Fe-Co compound FeCo2 (No. 164), (0001) facet, slab thickness = 18.5 Å by PBEsol => E_vac − EF 4.8 eV
magnesium zinc selenide MgZnSe2 (No. 160), neutral selenium-site vacancy (VSe) (next to 3 Mg and 1 Zn), calculated in a cell of 28 atoms by PBEsol => mean radial displacement of the defect's first coordination shell (positive outward) -0.374 angstrom, largest host-atom relaxation distance 0.588 angstrom
Li5PCl2 (No. 10) by PBE => mean nearest-neighbour (NN) distance of phosphorus for a coordination number of 8 2.459 angstrom
Sb2O2BrI (No. 99), 2D form, 2-layer slab by RPBE+D3 (remark: doubtful) => conduction band minimum below the vacuum level 6.1 eV
FeSi-type ruthenium monosilicide, neutral fluorine at an interstitial site (F_i), calculated in a cell of 32 atoms by PBEsol => calculated E_gap (HOMO-LUMO) 0.000 eV
TiSnS2Se2 (P2/m) by PBE+D3(BJ) => lattice parameter a 5.699 angstrom, lattice constant b 3.574 angstrom, c 6.460 angstrom, mass per unit volume 4.907 g/cm3, average nearest-neighbor distance 2.526 angstrom, lattice angle β of the conventional cell 91.72 °
GaAlPSb (R3m), Ge substituting for Sb (next to 1 Al and 3 Ga), 1 in 8 by PBEsol => average DOS within approximately ±0.4 eV of the Fermi level 0.088 states/eV per atom
gold chromium sulfide AuCrS2 (No. 166), (11-20) facet, slab thickness = 7.1 Å by r²SCAN (remark: doubtful: it includes the strain energy of another functional's geometry) => surface energy per unit area 0.8 J/m²
lithium rhodium hydride Li4RhH4 (No. 87), neutral rhodium-site vacancy (VRh), calculated in a cell of 36 atoms by AM05 => average DOS within approximately ±0.4 eV of the Fermi level 0.123 states/eV per atom
Al-W-Mo compound AlWMo (No. 107), (100) facet, slab thickness = 8.1 Å by r²SCAN => surface energy per unit area 3.0 J/m²
Ga2TeSe (No. 164), 2D form, 2-layer slab by r2SCAN+D3(BJ) => E_vac − E_VBM 5.2 eV
Pb5S2Se3 (C2/m), (110) surface, 12.3 Å film by PBE => E_vac − E_VBM 4.7 eV
Sb2Se3 (antimony triselenide) (No. 62), 2D form, 2-layer slab by PET-OMat-S+D3(BJ) (machine-learned potential) => cleavage energy 0.5 J/m²
TiPt7Si8 (Pm), neutral Si vacancy (site 2 of 8), 32-atom cell, from the pure elements by r²SCAN => formation energy 0.9 eV
wurtzite zinc(II) selenide (No. 186), (11-20) facet, slab thickness = 6.1 Å by LDA => conduction band minimum below the vacuum level 3.6 eV [measured: ZnSe (cubic, F-43m): electron affinity 4.09 eV]
K2MoO4 (dipotassium molybdate) (No. 12) by PBE0@PBE => calculated VBM–CBM gap 6.9 eV
SiSe2 (silicon diselenide) (No. 15), arsenic at the selenium position (AsSe), 1-in-24 replacement by rev-vdW-DF2 => lattice parameter a 11.17 angstrom, lattice constant b 5.911 angstrom, c 5.900 angstrom, mean dopant-site bond length (CN = 2) 2.370 angstrom, relative change in mean atomic volume -0.461 %
Sn2SeS3, sheet by PBE => lattice parameter a 7.484 angstrom, average nearest-neighbor distance 2.625 angstrom, thickness excluding van der Waals radii 3.285 angstrom, mean nearest-neighbour (NN) distance of tin for a coordination number of 6 2.635 angstrom
C15 W2Hf (No. 227), zirconium at the hafnium position (ZrHf), 1-in-8 replacement by optB86b-vdW => average DOS within approximately ±0.4 eV of the Fermi level 0.456 states/eV per atom
Hf2GaSb3 (P-4m2), neutral Hf vacancy, 24-atom cell, from the pure elements by r²SCAN => formation energy 3.3 eV
Li4Cl3Br (No. 12), (010) facet, slab thickness = 9.1 Å by HSE06@PBE => E_vac − E_VBM 7.3 eV
Ni2GeSi (No. 26) by PET-OMat-S (machine-learned potential) => shear modulus (VRH average) 56.17 GPa, isotropic Young's modulus in the Voigt–Reuss–Hill (VRH) scheme 149.6 GPa
PdPtGeSi (P4mm) by PBEsol => lattice parameter a 3.447 angstrom, c 5.011 angstrom, mass per unit volume 11.22 g/cm3, average nearest-neighbor distance 2.479 angstrom, mean nearest-neighbour (NN) distance of palladium for a coordination number of 6 2.550 angstrom
titanium nickel sulfide TiNiS2 (No. 44) by PBEsol => calculated VBM–CBM gap 0.0 eV
Sr2TiSnO6 (I4/m), Ga substituting for Sn, 1 in 4 by PBE => substitution energy E_sub 1.2 eV
CuP2 (copper diphosphide) (No. 14), (001) facet, slab thickness = 13.9 Å by PBEsol => conduction band minimum below the vacuum level 5.2 eV
BeGeAs2 (No. 156), (11-20) facet, slab thickness = 7.6 Å by PBE => calculated Eg (direct) 1.035 eV
BN (boron nitride) (No. 187) by rVV10 => lattice parameter a 2.521 angstrom, c 6.577 angstrom, mass per unit volume 2.276 g/cm3, average nearest-neighbor distance 1.456 angstrom, average interlayer distance d 3.289 angstrom [measured: a = 2.504, c = 6.674 Å (α-BN, graphite type); BN (phase not stated): density 2.25 g/cm³ (ceramic, 0 to 5% porosity)]
tungsten molybdenum oxide WMoO6 (No. 31) by HSE06@PBE => calculated VBM–CBM gap 2.8 eV
SnPb2S2Se (No. 8), (010) facet, slab thickness = 6.4 Å by PBE0@PBE => calculated Eg (direct) 1.992 eV
W2MoSi6 (C222) by PBEsol => average volume per atom 13 Å3/atom
Sb4SeTe5 (No. 12) by PBE+D3(BJ) => average volume per atom 30 Å3/atom